Calculated properties

crystal; space group; case; experiment; functional; surface energy σ [J/m^2]
Sb8Te3 (01-15); R-3m, no. 166; Sb-terminated, with Te beneath; -; r2SCAN+rVV10; 0.46
Sr4Ca5 (110); I4/mmm, no. 139; Sr2Ca-terminated, with 3 Ca beneath; -; r²SCAN; 0.39
Rb2NaMnO4 (10-1); P2_1/m, no. 11; Rb-terminated, with O beneath; -; r2SCAN+U; 0.31
NaBeB3O6 (010); Pna2_1, no. 33; O-terminated, with Be beneath; -; r²SCAN; 1.10
TiMo5Si2; P-4m2; (001) surface, ending in half a plane of Ti over Mo2Si; -; r²SCAN; 2.76
half-Heusler TaCoSn (100); F-43m, no. 216; terminated by half a plane of Co, with TaSn beneath; -; r²SCAN; 2.51
SiO2; C2221; (110) surface, ending in O over Si; SiO2 (amorphous): mean surface energy 0.259 J/m² (296 K, surface in air, HF solution calorimetry); r²SCAN; 1.99
SrNi2Sn2; P4/nmm; (100) surface, ending in SrNi2Sn2 over SrNi2Sn2; -; r²SCAN; 0.96
HgCd4S5 (11-20); R3m, no. 160; HgCd4S5-terminated, with HgCd4S5 beneath; -; r2SCAN+rVV10; 0.54
strontium orthoplumbate (111); Pbam, no. 55; terminated by 2 O, with Sr beneath; -; r²SCAN; 0.81
tin monoxide (110); Cmce, no. 64; O-terminated, with Sn, pattern: 2 of 2 that end so beneath; -; r2SCAN+rVV10; 0.30
rhombohedral sodium azide (01-12); -; N-terminated, with NaN beneath; -; r²SCAN; 0.17
CuAl5S8 thiospinel (110); -; terminated by S (out of AlS2), with AlS (out of AlS2) and CuAl3S4 beneath; -; r²SCAN; 0.66
Sr3Mg2Cu2As4 (01-11); P-3m1, no. 164; terminated by Sr (out of SrAs), with Cu, As (out of SrAs) and As beneath; -; r²SCAN; 0.95
MgZnTe2; I-42d; (110) surface, ending in Te over MgZn; -; r2SCAN+rVV10; 0.45
YCuS2 (100); Pnma, no. 62; S-terminated, with Y beneath; -; r²SCAN; 0.62
HfAu; P4/nmm; (100) surface, ending in half a plane of HfAu over HfAu; -; r²SCAN; 2.09
Pd2AuBi (100); Fm-3m, no. 225; terminated by half a plane of Pd, with AuBi beneath; -; r²SCAN; 1.09
Chevrel-phase CuMo3S4 (010); P-1, no. 2; Cu-terminated, with S beneath; -; r²SCAN; 0.44
BiSb3S6 (100); P2_1/m, no. 11; Sb-terminated, with 2 S, Sb and S beneath; -; r2SCAN+rVV10; 0.30
La3Pd4Ge4 (100); Immm, no. 71; La3Pd4Ge4-terminated, with La3Pd4Ge4 beneath; -; r²SCAN; 1.30
Tl2CdGeTe4 (110); I-42m, no. 121; terminated by half a plane of Tl, with Te beneath; -; r2SCAN+rVV10; 0.31
rock-salt vanadium nitride (210); Fm-3m, no. 225; VN-terminated, with VN beneath; -; r²SCAN; 1.65
Ba2Zn (001); I4/mmm, no. 139; Ba-terminated, with Zn beneath; -; r2SCAN+rVV10; 0.33
LaTa3O9; Pnma; (010) surface, ending in half a plane of LaO3 over 2 O; -; r²SCAN; 1.34
BaAuSeF (111); Cmme, no. 67; terminated by half a plane of Au, with Se beneath; -; r²SCAN; 0.46
yttrium monosilicide (001); P2_1/m, no. 11; Y-terminated, with Si beneath; -; r²SCAN; 1.76
La3Au3Bi4 (100); I-43d, no. 220; terminated by half a plane of La2Au2, with 2 Bi beneath; -; r2SCAN+rVV10; 1.13
Ca5TeSe4 (310); I4/m, no. 87; Ca-terminated, with Ca3TeSe4 beneath; -; r2SCAN+rVV10; 0.53
BiSc3S6 (10-1); P2_1/m, no. 11; S-terminated, with Sc beneath; -; r²SCAN; 0.47
Ca3GeN3 (01-12); R-3, no. 148; Ca-terminated, with N beneath; -; r²SCAN; 1.02
SrIn3 (10-10); P6_3/mmc, no. 194; Sr-terminated, with In beneath; -; r²SCAN; 0.49